Na2PbO2 in P-1, (011) surface by r2SCAN+rVV10 => VBM depth below vacuum 4.25 eV
ilmenite-type MgGeO3 in R-3 by a search for surface states (r2SCAN) => calculated surface Eg with a semi-local functional 4.66 eV
CoSn(PO4)2 in P21/m, #11 by r2SCAN+U => largest atomic magnetic moment 2.60 Bohr magnetons, spontaneous magnetization 0.00 T, ferromagnetic stabilization energy relative to the lowest competing magnetic order -3 meV per magnetic atom
Ba3Ge2S7 in P21/c, (10-1) surface by r2SCAN+rVV10 => surface energy γ 0.57 J m⁻²
SrSnS3 in Pnma, #62, (001) face by r²SCAN => surface energy γ 0.38 J m⁻²
Nd6OsTe2 in P-62m, #189 by r²SCAN => modulus of elasticity in shear 26 GPa, tensile modulus 67 GPa
Sc2CoZn in P4/mmm by r²SCAN => bulk modulus B0 88 GPa
Pd3Se2 in R32, #155 by r²SCAN => modulus of elasticity in shear 33 GPa, tensile modulus 89 GPa
orthorhombic Ba2SiO4 in Pnma by r²SCAN => magnetic moment 0.00 μB/atom
Mg2Ga2O5 in Ima2, #46 by r2SCAN+rVV10 => magnetic moment 0.00 μB/atom
Sc2Hf3N4 in P-3m1, #164, species: N2 by r²SCAN => mean reaction energy for full N2 release 8.52 eV per molecule, theoretical gravimetric N2 release capacity 8.2 %
Rh16Pt7Cu in Cm, #8, (20-1) face by r²SCAN => surface energy γ 2.41 J m⁻²